Compound; Space group; Case; Method; Remark; Result
MgPb3S4; C2/m; +1% biaxial strain in the (001) plane; PET-OMat-S (machine-learned potential); -; volume per atom 25.2 Å3/atom
YRuIr; Imma; (001)-plane biaxial strain: -3.6%, cell clamped out of plane; r²SCAN; -; "total energy per atom referenced to zero strain 69.03 meV per atom; ⟨σ∥⟩ (tension positive) -18.72 GPa"
In2AlNAs2; P-3m1; -; PBEsol+D3(BJ); -; DOS near EF (about ±0.2 eV) 0.350 states/eV per atom
Ba4PBiSe; I4mm; -; SCAN; -; computed lowest direct bandgap 0.591 eV
C13H10N4O5; C2; -; HLE16; doubtful; hole conductivity effective mass (directional harmonic mean) 5.604 m₀
Rb2AgYF6; Fm-3m; lattice parameters set to Rb2KYF6 values; r²SCAN; -; "onset of the high-absorption region (α ≥ 10/μm) 6.818 eV; reflectivity at 589 nm 3.767 %; refractive index n (λ = 589 nm) 1.482; k (589 nm) 0.000; refractive index n (λ = 193 nm) 1.694; k (193 nm) 0.097"
Pd6In2BiSb; P-6m2; lattice parameters set to Ni6In2BiSb values; vdW-DF; -; DOS near EF (about ±0.2 eV) 0.380 states/eV per atom
Hf3S5Te; P31m; -; rev-vdW-DF2; -; compression modulus 32 GPa
InGa4AlN6; P3; [0001] axis strained uniaxially by -0.5%; r²SCAN; -; "unit-cell parameter a 5.607 Å; c-axis length 5.209 Å; crystal density 5.910 g/cm3; ⟨dNN⟩ 1.936 Å; minimum first-shell coordination distance d_min of In 2.140 Å; maximum first-shell bond length around indium 2.172 Å"
SrNiH6; R-3m; -; rMS-RPBEl; -; volume per atom 9.9 Å3/atom
CuAl2O4; Fd-3m; -; MVS; -; "DOS near EF (about ±0.4 eV) 0.420 states/eV per atom; near-EF spin polarization -99.37 %; largest local magnetic moment (spin contribution) 0.673 μB"
K4CdCl6; R-3c; (0001)-plane biaxial strain: +3%, cell clamped out of plane; PBEsol; -; "total energy per atom referenced to zero strain 5.173 meV per atom; ⟨σ∥⟩ (tension positive) 1.058 GPa"